Calculated properties

WC gives BaNa6Sb (space group R-3m) a volume of 35.2 Å³ per atom.